| Crystal | Space group | System | Method | Result |
|---|---|---|---|---|
| tetragonal AlLiS4Si | I-4 | - | r2SCAN | shear modulus of elasticity 20.4 GPa; Young's modulus 51.9 GPa |
| trigonal PbSb2SnTe2 | P3m1 | - | PBEsol | crystallographic density D_x 7.26 g/cc; density of states at the Fermi level 0.07 per eV per atom |
| monoclinic Ag3Nb4O12Rb | Cm | - | r2SCAN | crystallographic density D_x 5.25 g/cc; signed distance to the hull of all other phases (positive above) 20 meV atom⁻¹; cohesive energy per atom 5.70 eV atom⁻¹ |
| tetragonal Al2GaRe | P4_2/mnm | - | r2SCAN | E_form -0.2 eV atom⁻¹ |
| hexagonal Au3Li | P6_3/mmc | - | r2SCAN | crystallographic density D_x 15.16 g/cc; signed distance to the hull of all other phases (positive above) 5 meV atom⁻¹; cohesive energy per atom 3.32 eV atom⁻¹; density of states at the Fermi level 0.18 per eV per atom |
| cubic LiO4Sc3 | Pm-3m | element: Li | r2SCAN | binding energy of the most weakly bound Li atom 0.88 eV; voltage to remove the most loosely bound lithium atom 0.88 V; decrease in cell volume on removing the least strongly bound Li atom 2.4 Å3; M_tot(cell with one Li atom removed) − M_tot(pristine cell) 0.00 μB |
| tetragonal B4Ir2NdRu2 | P-4 | - | r2SCAN+rVV10 | volume per atom 13 Å³/atom |
| hexagonal In4MoNbS4 | P-6m2 | - | r2SCAN, from the optical spectrum | Drude plasma frequency 5.60 eV |